Calculated properties

Tl2Ag2ThS4 (C2/m) by HSE06 => theoretical band gap 2.02 eV
Ba2Pt3AuSi4 (P-4m2) by r²SCAN => closest Pt–Si contact distance 2.50 angstrom, closest Au–Si contact distance 2.57 angstrom, closest Ba–Si contact distance 3.33 angstrom
Ag5In2 (Cccm) by r²SCAN => Bader partial charge averaged over Ag sites -0.17 e, Bader partial charge averaged over In sites 0.42 e
RhKAs$_{2}$O$_{7}$ (P$\bar{1}$) by r²SCAN => electron DOS effective mass 3.1 m_e, N$_{C}$ (300 K) 1.4e+20 per cm³, CB1–CB2 separation 0.19 eV, hole eff. mass 5.4 m_e, valence band DOS mass 5.4 m_e, valence band effective density of states N$_{v}$ at 300 K 3.2e+20 per cm³
Ga$_{2}$Au$_{2}$HfSc (P$\bar{6}$m2) by r²SCAN => ⟨V$_{Bader}$⟩(Sc) 11.2 Å^3, ⟨V$_{Bader}$⟩(Hf) 14.9 Å^3, ⟨V$_{Bader}$⟩(Au) 24.7 Å^3, ⟨V$_{Bader}$⟩(Ga) 16.6 Å^3
TiIn$_{2}$F$_{6}$ (P$\bar{3}$m1) by r²SCAN+U => energy separation ΔE to the next valence band 0.51 eV
Pt$_{5}$PdFe$_{6}$ (Immm) by r²SCAN => worst-axis ρ$_{0λ}$ 11.5 ×10⁻¹⁶ Ω m², degree of spin polarization of the current 45 %
Al$_{12}$Fe$_{7}$ (P$\bar{1}$) by r²SCAN => theoretical band gap 0.00 eV
Ni$_{4}$YSi (Cmmm) by r²SCAN => elastic constant C$_{44}$ 65.0 GPa, elastic constant C$_{55}$ 91.2 GPa, elastic constant C$_{66}$ 65.6 GPa
Al$_{2}$Pt$_{5}$Pd$_{5}$ (C2/m) by r²SCAN => bare plasma frequency ω$_{pl}$ 4.40 eV, root-mean-square Fermi velocity 3.91 ×10⁵ m/s, ρλ 11.3 ×10⁻¹⁶ Ω m², ω$_{p}$,min 2.92 eV, maximum plasma frequency 5.04 eV, figure of merit ρλ along the optimal transport axis 9.14 ×10⁻¹⁶ Ω m²
V2Mn2Ga (Pm) by r²SCAN => theoretical band gap 0.00 eV
TiTl$_{2}$LiCl$_{6}$ (C2/m) by HSE06 => maximum absolute local magnetic moment on Ti (atomic-sphere integration) 0.81 Bohr magnetons